Simulation summary

Calculations on Ga substituting for Ta (site 1 of 2) in BiTaO4 [P-1] (1 in 4) with PBEsol yield a cell length a of 5.381 Å, a cell parameter along the b axis of 7.608 Å, a cell parameter along the c axis of 7.629 Å, an average distance from the impurity site to the 6 nearest atoms of 2.003 Å and a ΔV/V (per-atom volumes) of -4.603 %.